First-principles data

(010)-oriented Ga2Ti2O7 surface [P21/c, no. 14], 4.9 Å thin film by HSE -> mean distance to the nearest neighbour 1.835 Å, distance between the film's outermost nuclei 3.851 Å, shortest distance between two atoms 1.778 Å
(110)-oriented MgSc2Ni surface [P4/mmm, no. 123], 9.0 Å thin film by r²SCAN -> mean distance to the nearest neighbour 2.682 Å, distance between the film's outermost nuclei 6.873 Å, shortest distance between two atoms 2.492 Å
(110)-oriented IrNi5Zn4 surface [P4/mmm, no. 123], 3.7 Å thin film by r²SCAN -> mean distance to the nearest neighbour 2.418 Å, distance between the film's outermost nuclei 2.431 Å, shortest distance between two atoms 2.346 Å
(010)-oriented Mo3GeSi5 surface [Imm2, no. 44], 19.3 Å thin film by r²SCAN -> mean distance to the nearest neighbour 2.572 Å, distance between the film's outermost nuclei 17.69 Å, shortest distance between two atoms 2.514 Å
(010)-oriented Hf2TiCrC4 surface [C2/m, no. 12], 4.7 Å thin film by GGA-PBEsol -> mean distance to the nearest neighbour 2.054 Å, distance between the film's outermost nuclei 3.234 Å, shortest distance between two atoms 1.875 Å
(110)-oriented RbKCl2 surface [Fm-3m, no. 225], 5.4 Å thin film by HSE -> mean distance to the nearest neighbour 3.234 Å, distance between the film's outermost nuclei 2.874 Å, shortest distance between two atoms 3.184 Å
(001)-oriented Au2Al surface [I41/amd, no. 141], 22.8 Å thin film by r²SCAN -> mean distance to the nearest neighbour 2.663 Å, distance between the film's outermost nuclei 20.36 Å, shortest distance between two atoms 2.648 Å
(100)-oriented YPt2Cu2 surface [I4/mmm, no. 139], 5.6 Å thin film by r²SCAN -> mean distance to the nearest neighbour 2.562 Å, distance between the film's outermost nuclei 3.845 Å, shortest distance between two atoms 2.467 Å
LaYAg2 [P4/mmm], (110) surface, 7.7 Å film by r²SCAN -> mean distance to the nearest neighbour 3.074 Å, distance between the film's outermost nuclei 5.367 Å, shortest distance between two atoms 2.971 Å
LaO, (110) film, about 10 Å thick, with Nd for the outermost La by GGA-PBEsol -> mean distance to the nearest neighbour 2.249 Å, height between the outermost atoms 8.773 Å, distance from a replaced site to the nearest atom of the rest of the film 2.165 Å
(010)-oriented BaCaNi surface [P21/m, no. 11], 8.3 Å thin film by r²SCAN -> mean distance to the nearest neighbour 2.687 Å, distance between the film's outermost nuclei 6.686 Å, shortest distance between two atoms 2.269 Å
(11-20)-oriented Ga5NP3As surface [R3m, no. 160], 7.5 Å thin film by r²SCAN -> mean distance to the nearest neighbour 2.211 Å, distance between the film's outermost nuclei 6.602 Å, shortest distance between two atoms 1.868 Å